Simulation summary

formula; symmetry; system; functional; remark; result; expt.
orange HgI2; #141; 2D form, 2 layers; HSE06+D3; -; theoretical energy gap 2.55 eV; bulk HgI2 (tetragonal, P42/nmc): band gap 2.13 eV (300 K, direct)
tetragonal Cs2Ca2PAs; #99; Ag substitutional on Ca, 1 in 8; PBEsol; -; "net spin magnetization integrated over the cell 0.985 μB; maximum local spin moment 0.113 μB"; -
tetragonal strontium cobalt carbide (SrCo2C2); #139; -; r2SCAN; -; N(E) within ~0.4 eV of EF 0.276 states/eV per atom; -
tetragonal Nb-V-Sn compound Nb14VSn; #123; neutral vacant Nb site (site 2 of 5), 32-atom cell; r2SCAN; -; N(E) within ~0.4 eV of EF 1.044 states/eV per atom; -
HfAuIn; P-6m2; Ag substituting for Au, 1 in 12; r2SCAN; -; "unit-cell parameter a 4.686 Å; lattice parameter c 3.146 Å; ⟨d⟩ from the doped site to its 3 NNs 2.683 Å; relative change in volume per atom 0.037 %"; -
InS; -; Ga substituting for In in a sheet, 1 in 18; HSE12s; -; electron affinity χ 4.22 eV; -
tetragonal copper aluminum selenide (CuAl2Se4); #121; (101)-oriented surface, 9.5 Å film; r2SCAN; -; surface formation energy 0.63 J/m2; -
MgRuCoSi; F-43m; (110) surface, 8.2 Å film; vdW-DF-cx; -; E_vac − EF 4.01 eV; -
Co; Fm-3m; (111) surface, 4.0 Å film; PBEsol+DMFT; -; "largest screened d-shell local moment in the paramagnetic phase 0.912 μB; largest instantaneous d-shell magnetic moment 1.660 μB; ratio of the quasiparticle effective mass to the band mass 2.572"; -
triclinic Cs4Te3Se3; #1; -; r2SCAN; -; mean shortest distance from Se to any other atom 2.568 Å; -
tetragonal Hf-Ni-Sn compound Hf2Ni9Sn; #123; -; PBEsol; -; N(E) within ~0.4 eV of EF 0.364 states/eV per atom; -
CdTe; Pnma; (001) surface, 11.5 Å film; MGGAC; -; valence band maximum below the vacuum level 6.07 eV; CdTe (F-43m): ionisation energy 5.78 eV
trigonal strontium calcium silicide (SrCaSi); #157; neutral N in an interstitial position, 27-atom cell, from the pure elements; PBEsol+D3(BJ); doubtful: it includes the strain energy of another functional's geometry; formation energy E_f -1.98 eV; -
K2TaNbO6; Cm; neutral K vacancy (site 1 of 2), 30-atom cell, from the pure elements; r2SCAN; -; formation energy E_f 5.01 eV; -
monoclinic barium indium tantalum oxide (BaInTaO5); #15; (110)-oriented surface, 11.0 Å film; vdW-DF3-opt1; doubtful: it includes the strain energy of another functional's geometry; surface formation energy 0.89 J/m2; -
Pb4Cd3S5Te2; P1; neutral Pb vacancy (site 2 of 4), 28-atom cell; r2SCAN; -; "theoretical maximum bandgap in the neighbourhood of the Fermi energy 1.087 eV; theoretical energy of the lowest unoccupied state relative to the highest occupied state 0.000 eV"; -
Nb2Pd; I4/mcm; (100) surface, 6.3 Å film; PBEsol; -; E_vac − EF 4.18 eV; -
tetragonal Ir-Pd-Zn-Sn compound IrPdZnSn(100) surface; #119; 6.2 Å film; PBEsol; -; theoretical energy gap 0.00 eV; -
tetragonal V-W-Ru compound VWRu(100) surface; #129; 7.6 Å film; optB88-vdW; -; N(E) within ~0.2 eV of EF 0.965 states/eV per atom; -
Ti4Ir2Co; R-3m; (10-11) surface, 10.9 Å film; r2SCAN+rVV10; doubtful: the run may have ended in a false, metastable or unconverged electronic or spin state; "N(E) within ~0.2 eV of EF 0.780 states/eV per atom; spin polarization near the Fermi level 20.24 %; maximum local spin moment 1.356 μB"; -
monoclinic Rb-K-Zn-Pb compound Rb3KZn2Pb2; #6; -; B1WC; -; theoretical energy gap 0.59 eV; -
cubic palladium bismuth sulfide (PdBiS); #198; neutral vacant Pd site, 24-atom cell, from the pure elements; r2SCAN; -; formation energy E_f 1.15 eV; -
MgCd4O5; I-4; (100) surface, 11.8 Å film; SevenNet-l3i5 (machine-learned potential); -; surface formation energy 1.35 J/m2; -
rhombohedral BaPb2C2O6F2; #166; -; SCAN; -; theoretical energy gap 4.58 eV; -
SnSi5C4Ge2; Pmm2; -; PBEsol; -; N(E) within ~0.4 eV of EF 0.156 states/eV per atom; -
monoclinic cadmium tin oxide (CdSnO2); #6; neutral vacant O site (site 2 of 6), 24-atom cell; r2SCAN+rVV10; -; "mean radial displacement of the defect's first coordination shell (positive outward) -0.121 Å; largest displacement of a host atom 0.344 Å"; -
monoclinic Ta2CSeS; #10; -; LDA; doubtful: it includes the strain energy of another functional's geometry; E_mix (ref. Ta2CS2 and Ta2CSe2, both R-3m) -0.779 meV/atom; -
orthorhombic Sr2SiO4(010) surface; #70; 7.6 Å film; vdW-DF-cx; doubtful: it includes the strain energy of another functional's geometry; surface formation energy 1.48 J/m2; -
orthorhombic Pd-Ni-Al compound Pd6NiAl2(010) surface; #69; 10.3 Å film; PBEsol; -; surface formation energy 1.67 J/m2; -
Hf2PtS3Se3; -; neutral S vacancy (site 1 of 3) in a sheet, 27-atom cell; HSE06; -; valence band maximum below the vacuum level 6.20 eV; -
tetragonal cobalt gallium germanide (Co5Ga4Ge); #123; -; r2SCAN; "doubtful; without LO-TO splitting"; highest phonon wavenumber at q = 0 (without LO–TO splitting) 257 1/cm; -
Y-Rh-Zn compound YRhZn; -; (10-10) surface slab, about 12 Å thick (on the ordered crystal's own axes), with Co for the outermost Rh; HISS+SOC; -; theoretical energy gap 0.00 eV; -